Calculated properties

formula	symmetry	case	functional	remark	result
CH2N* → CH2* + N* on Al/Cu-terminated θ-CuAl2(101)	-	-	harmonic transition-state theory on RPBE//rev-vdW-DF2	the surface itself rearranges; a lower minimum than the products' lies just after the saddle	log10 of the backward rate constant in s⁻¹ (300 °C, per site at unit coverages) -1.2
H-passivated Si(111) slab, one H per top Si atom, with 2.6 HCl per square nanometre adsorbed on it	-	reaction HCl(g) → HCl(surface, split or whole), 1.15 nm² slab cell	HSE06//r²SCAN+rVV10	r2SCAN+rVV10 missed its lab check on metals; a rebuilt layer, which a real surface needn't reach	mean reaction energy (from zero up to this coverage) -0.45 eV; mean reaction energy (from 1.7 per nm² up to this coverage) -0.74 eV
gaseous WCp(CO)	-	name: carbonyl(cyclopentadienyl)tungsten	binary-encounter-Bethe (BEB) theory on G0W0 levels//ωB97X-D3(BJ)	not checked against measurements; a ground state's spin is unsure	peak total electron-impact ionization cross section 21.3 Å²; electron energy at the peak of the ionization cross section 71 eV
amorphous InZnO_x (In/Zn = 1/5)	-	H atom (of a hydroxyl; nearest O at 0.989 and 1.72 Å; its O has Zn at 2.04 Å (which has 4 O), Zn at 2.06 Å (4 O), In at 2.47 Å (6 O)) at interstitial H (charge +1; as a hydroxyl; nearest metals Zn at 2.4 Å, Zn at 2.4 Å, Zn at 2.5 Å, In at 2.7 Å and Zn at 2.7 Å)	HSE06 on r²SCAN geometries	such values missed their lab check, which had only other elements; a learned potential made the glass	quadrupole coupling C_Q of ²H 0.217 MHz; field-gradient asymmetry η 0.06
α-aluminum(III) oxide	R-3c, #167	Co on the Al site (Co_Al), charge +1, spin 1/2, about C3 symmetry, nucleus: O with 3 Al at 1.88 to 2.01 Å and 1 Co at 1.90 Å, 1.9 Å from the atom with the most spin, mean of 3 alike	r²SCAN on HSE06 geometries	-	quadrupole coupling eQVzz/h of ¹⁷O -4.78 MHz; net spin on the atom (in its Voronoi cell) -0.009 electrons
bare wurtzite ZnO(10-10)	-	O atom (in CH3O; bonded to C, and to 2 Zn of the surface) of the adsorbed product of the step MeOH → OMe* + H* (MeOH dissociates at a bond to H), coverage 0.75 per nm²	r²SCAN on r²SCAN+rVV10 geometries	the product may have lower forms	Bader charge of O (ground state) -1.20 e; Bader charge of O (with the core hole, counting its charge) -0.72 e; adsorbate's gain of Bader electrons with the core hole (which overstates the charge transfer) 0.31
amorphous InGaZnO4 (cooled at 3 K/ps)	-	O atom (bonded to 2 Ga and 1 Zn; 2.90 Å from the defect) at an O vacancy with one H 3.6 Å away (charge -1; as H on metal; the missing O was bonded to 2 In and 1 Zn; the metals nearest to the vacant site are Zn at 1.4 Å, Ga at 1.5 Å, In at 2.4 Å, Zn at 2.9 Å and Zn at 3.5 Å)	DFT (r2SCAN)	such values missed their lab check; a learned potential made the glass; metals trap two of the electrons, and in HSE06 such forms are almost never as stable as charge +1	quadrupole coupling C_Q of ¹⁷O 3.99 MHz; field-gradient asymmetry η 0.58
amorphous Si3N4 with 4.3 NH2 and 4.3 NH per nm²	-	etch step (*N)3SiF + HF(g) + H2O(g) → (*N)2SiF2 + *NH + H2O(g) (HF breaking the Si-N back bond, with H2O as the proton's relay), at the Si that starts bonded to F at 1.61, N at 1.74, N at 1.74 and N at 1.75 Å, whose 1.74 Å bond breaks, 1.16 nm² cell	r²SCAN+rVV10	this method missed its lab check on barriers; a higher saddle may lie on the way; a lower path may exist; its edge-sharing tetrahedra may be unusually reactive; one patch of a glass that a learned potential made; one site of one small amorphous model; the surface is metastable, as it has a lower form	activation barrier (from the adsorbed state) 2.23 eV
La atom inserted into amorphous Y2Si2O7	-	+3 charge state, Fermi level at the middle of the gap, averaged over supercells using the most stable site in each	DFT (r2SCAN)	not checked against measurements; a learned potential made the glass	solution energy (against bulk La) -4.22 eV; solution energy (against a free La atom) -8.15 eV
decomposition of HCOOH* to CHOH* + O* over Ru(0001) in the presence of coadsorbed cyclopentadienyl (Cp) at 1.9 nm⁻²	-	slab cell with a surface area of 1.59 nm²	harmonic transition-state theory on rev-vdW-DF2	this method missed its lab check on clean surfaces' barriers	log10 of the forward rate constant in s⁻¹ (200 °C) 4.9; log10 of the forward rate constant in s⁻¹ (300 °C) 6.2; log10 of the forward rate constant in s⁻¹ (400 °C) 7.1
gas-phase reaction CpIn + CH3OH → In(CH3O) + C5H6	-	-	ωB97M-V//ωB97X-D3(BJ)	-	reaction enthalpy at 298 K 69.5 kJ/mol; Gibbs energy of reaction at 100 °C and 1 bar 59.8 kJ/mol; Gibbs energy of reaction at 200 °C and 1 bar 58.1 kJ/mol; Gibbs energy of reaction at 300 °C and 1 bar 56.5 kJ/mol; Gibbs energy of reaction at 400 °C and 1 bar 55.1 kJ/mol
amorphous In-Zn oxide (In:Zn = 2:1)	-	In atom (bonded to 5 O; to 6 O without the defect; 2.41 Å from the defect) at an O vacancy (charge +2; the missing O was bonded to 4 In; nearest metals In at 2.3 Å, In at 2.4 Å, In at 2.5 Å, In at 2.8 Å and Zn at 3.4 Å)	DFT (r2SCAN)	such values missed their lab check, which had only other elements; a learned potential made the glass; the sign means little, as η is near 1	quadrupole coupling C_Q of ¹¹⁵In 182 MHz; field-gradient asymmetry η 0.93
a free-standing (0001) film of 6 cation layers cut from wurtzite (P63mc) AlN	-	2×2 cell, with 1 × (NH2⁻ added on the positive face and H⁺ added on the negative face) per 33 Å² cell	r²SCAN+rVV10	not checked against measurements; unsure, as the film's gap is nearly or fully closed in r2SCAN+rVV10; without spin, though a triplet is lower in r2SCAN+rVV10; includes the effect of the field from its faces' net charge; the bare film is only metastable; it may have no barrier to the lower form; only metastable	energy change from the bare film (per pair of charges put on the faces, taking up NH3, negative if favorable) -5.430 eV
monoclinic hafnium(IV) oxide	-	Sc-Li pair (Sc_Hf–Li_i), charge 0, atom: Li with 5 O at 1.85 to 2.09 Å, 1 Sc at 2.36 Å and 1 Hf at 2.63 Å, part of the defect	r²SCAN ΔSCF	such values missed their lab check, which had only other elements	core-level Li 1s binding-energy shift (relative to Li on Hf's site at charge -3) 0.94 eV; initial-state part of the Li 1s shift (relative to Li on Hf's site at charge -3) 1.61 eV; final-state (screening) part of the Li 1s shift (relative to Li on Hf's site at charge -3) -0.67 eV
4H-SiC	P63mc	N on C's site next to O on C's site, on the hexagonal site of C and the hexagonal site of C, net spin 0 μB at charge +3 and 1 μB at charge +2	DD-r²SCAN	the pair isn't bound at some charges; one vibration describes it poorly; such values missed their lab check	Huang Rhys factor (charge +3, from the geometry of charge +2) 23; effective phonon energy (charge +3, along the +3/+2 configuration coordinate) 49 meV; Huang Rhys factor (charge +2, from the geometry of charge +3) 11; effective phonon energy (charge +2, along the +3/+2 configuration coordinate) 47 meV; emission width at 0 K (hole capture at charge +2) 0.40 eV
molybdenum	Im-3m, #229	substitutional-interstitial Cl-O pair (Cl on the Mo site), supercell, N_sites = 108	DFT (r2SCAN)	not checked against measurements; the interaction reaches far, so further shells and periodic images may matter; only an order of magnitude, with no vibrational entropy	log10 of the equilibrium pairing constant (the pairs' concentration over the product of the lone atoms', all per host atom, in dilute solution at 100 °C) 27.2; log10 of the equilibrium pairing constant (the pairs' concentration over the product of the lone atoms', all per host atom, in dilute solution at 400 °C) 14.8
amorphous Ga2O3 (a-Ga2O3)	-	O atom (bonded to 3 Ga; to 4 Ga without the defect; 3.03 Å from the defect) at interstitial H (charge +1; as a hydroxyl; nearest metals Ga at 2.3 Å, Ga at 2.3 Å, Ga at 2.5 Å, Ga at 2.5 Å and Ga at 3.1 Å)	DFT (r2SCAN)	not checked against measurements; a learned potential made the glass; without the cell's charged background, about 0.2 eV higher per unit of positive charge; with the core hole its sign may differ	initial-state O 1s binding-energy shift (relative to its element's mean in the defect-free film) 0.01 eV; initial-state O 1s binding-energy shift (relative to the same atom without the defect) 0.17 eV
La–Si co-doped polar o-phase HfO2 (Pca2_1) with La on 12.5% and Si on 6.25% of cation sites, compensated by vacancies on 3.12% of O sites	-	at zero stress, one Hf26La4Si2O62 SQS realization, spatially uniform switching, roles of polar and spacer layers exchanged	r²SCAN+rVV10	this method missed its lab check; probably an upper bound; real films switch at far lower fields	intrinsic coercive field from the path's steepest slope (forward) 13.3 MV/cm; intrinsic coercive field from the path's steepest slope (backward) 2.6 MV/cm
RuH2(PF3)4 + OH → RuH(PF3)4 + H2O (abstraction, gas phase)	-	-	collision theory for hard spheres 5 Å across	not checked against measurements; no saddle was found, and the real rate may be far lower	log10 of an upper bound on the rate constant in cm³ molecule⁻¹ s⁻¹ (100 °C, high-pressure limit) -9.3; log10 of an upper bound on the rate constant in cm³ molecule⁻¹ s⁻¹ (200 °C, high-pressure limit) -9.2; log10 of an upper bound on the rate constant in cm³ molecule⁻¹ s⁻¹ (300 °C, high-pressure limit) -9.2; log10 of an upper bound on the rate constant in cm³ molecule⁻¹ s⁻¹ (400 °C, high-pressure limit) -9.1
α-cristobalite SiO2(101) surface with 4.9 single silanol groups per nm²	-	band of the O-H stretch of hydrogen-bonded OH bonded to Ge (the higher in wavenumber of 2 such; one mode per cell) at the reacting site after the step Ge-O-H* + Hf(NMe2)4 → Ge-O-Hf(NMe2)3* + HNMe2 (earlier: GeCl4 binds at O-H and loses Cl as HCl, then H2O replaces the grafted group's Cl with OH, releasing HCl (three times)), 1.6 nm² per periodic cell	r²SCAN+rVV10	such values missed their lab check in r2SCAN+rVV10; the product may have lower forms	harmonic wavenumber 3407 cm-1; harmonic wavenumber with D in place of H 2482 cm-1
amorphous Ga-Zn oxide (Ga:Zn = 5:1)	-	O atom (neighbours Ga at 1.91 Å (which has 4 O), Ga at 1.92 Å (4 O), Ga at 1.95 Å (5 O); 1.63 Å from the defect) at an O vacancy (charge +2; the missing O was bonded to 2 Ga and 1 Zn; nearest metals Ga at 1.8 Å, Zn at 2.4 Å, Ga at 2.5 Å, Ga at 3.2 Å and Ga at 3.5 Å)	r²SCAN ΔSCF	not checked against measurements; a learned potential made the glass; without the cell's charged background, about 0.2 eV higher per unit of positive charge	core-level O 1s binding-energy shift (relative to its element's mean in the defect-free film) 0.50 eV
hydroxylated hexagonal La2O3(0001), with 10.0 OH per nm²	-	reaction O-H* + O-La(iPrCp)2* → (O)2La(iPrCp)* + iPrCpH (later ligand exchange; following O-H* + La(iPrCp)3 → O-La(iPrCp)2* + iPrCpH; the grafted La is bonded to one O and two OH of the surface), 1.20 nm² cell	transition-state theory on RPBE//r²SCAN+rVV10	r2SCAN+rVV10 missed its lab check on barriers	log10 of the rate constant of crossing the barrier in s⁻¹ (100 °C) 2.5; log10 of the rate constant of crossing the barrier in s⁻¹ (200 °C) 4.6; log10 of the rate constant of crossing the barrier in s⁻¹ (300 °C) 6.0; log10 of the rate constant of crossing the barrier in s⁻¹ (400 °C) 7.0
amorphous In-Ga-Zn oxide (In:Ga:Zn = 5:1:6)	-	Ga atom (bonded to 4 O at 1.82 to 1.88 Å), defect-free, quenched sample 6	HSE06 on r²SCAN geometries	such values missed their lab check; a learned potential made the glass	quadrupole coupling C_Q of ⁷¹Ga -9.7 MHz
hafnium zirconate	Pc, #7	C-La pair (C_O–La_Hf), polar orthorhombic phase, Hf and Zr in alternate (001) planes, charge 0, spin 1/2, on the O site with 2 Hf and 2 Zr at a mean 2.19 Å, about C1 symmetry, nucleus: O with 2 Hf at 2.13 to 2.24 Å and 2 Zr at 2.17 to 2.41 Å, 2.55 Å from the atom with the most spin	hybrid DFT (HSE06)	this charge is never the stable one	net p spin on the atom (in its PAW sphere) 0.032 electrons
amorphous In-Zn oxide (In:Zn = 1:1)	-	O atom (bonded to 2 In and 3 Zn at 2.14 to 2.35 Å), defect-free, quenched sample 5	HSE06 on r²SCAN geometries	such values missed their lab check; a learned potential made the glass	quadrupole coupling C_Q of ¹⁷O 1.85 MHz
aqueous cleavage of the Si-N bond of Si(SiH3)3-NHSiH3 (a cluster model of silicon-rich nitride) by HF with H3O⁺	-	associative route in 1 M pre-associated etchant with 3 extra explicit solvent waters	r²SCAN-D4/SMD//B3LYP-D4	this method missed its lab check; ωB97M-V's Si-N barriers are far below those from measured etch rates	Gibbs energy barrier at 25 °C (largest rise from the reactants or any minimum reached first) 25.5 kJ/mol; log10 of the Eyring rate per bond in s⁻¹ (25 °C, 1 mol/L of preassociated etchant) 8.3
splitting of adsorbed CH3F into adsorbed CH3 and one fluorine adatom on the silicon-terminated (210) face of HfSi (axis lengths b < c < a)	-	-	rev-vdW-DF2	this method missed its lab check; a structure isn't fully relaxed	activation barrier from the adsorbed reactant 0.57 eV; energy of the transition state relative to the gas-phase reactant -0.04 eV
zirconium(IV) silicate	I41/amd, #141	N interstitial (N_i)	G0W0 from r²SCAN + r²SCAN relaxation energies	a lower state may be missing; an unsure finite-size correction; the carriers may be the host's own; a charge may not be stable; the host's gap may be too narrow; not converged with the cell's size; not checked against measurements	transition level above valence band (+4/+3) 0.11 eV
bulk crystalline CdF2	Fm-3m	etch reaction CdF2(s) + H2(g) → CdHF(g) + HF(g)	HSE06-D3(BJ)//r²SCAN+rVV10	only r2SCAN+rVV10 has a lab check's verdict	overall reaction energy per atom removed 2.76 eV
the gas-phase ligand exchange In(C2H5)Cl2 + Zn(C2H5)2 → In(C2H5)2Cl + Zn(C2H5)Cl	-	-	ωB97X-D3(BJ)	-	In-Cl distance (reacting bond in the first reactant) 2.31 Å; In-Cl Mayer bond order (reacting bond in the first reactant) 1.00; Hirshfeld charge on the In in the first reactant 0.62 e; Zn-C distance (reacting bond in the second reactant) 1.96 Å; Zn-C Mayer bond order (reacting bond in the second reactant) 0.97; Hirshfeld charge on the Zn in the second reactant 0.48 e
amorphous indium gallium zinc oxide with an atomic ratio of In:Ga:Zn = 2:1:3	-	In atom (with a share of the trapped electrons; neighbours O at 2.16, 2.18, 2.23 and 2.39 Å; nearest metal Zn at 2.67 Å; 2.56 Å from the defect) at an O vacancy holding one H (charge -1; as H on metal; the missing O was bonded to 3 In; nearest metals In at 2.1 Å, In at 2.6 Å, In at 2.6 Å, Ga at 2.6 Å and Ga at 3.1 Å)	LAK on r²SCAN geometries	such values missed their lab check, which had only other elements; a learned potential made the glass; the structure isn't a minimum in HSE06; it may ionize in a larger cell; metals trap two of the electrons, and in HSE06 such forms are almost never as stable as charge +1	quadrupole coupling C_Q of ¹¹⁵In -316 MHz; field-gradient asymmetry η 0.35
nitrogen diffusion along the (10-11)[1-210] symmetric tilt grain boundary in hexagonal close-packed titanium	-	-	DFT (PBEsol)	the same calculation in r2SCAN missed its lab check	activation energy including any defect formation (along [1-210]) 2.06 eV; activation energy including any defect formation (along [10-1-2]) 2.36 eV; activation energy in the easiest direction minus the bulk's -0.32 eV; activation energy in the easiest direction minus the bulk's, plus the segregation energy -0.36 eV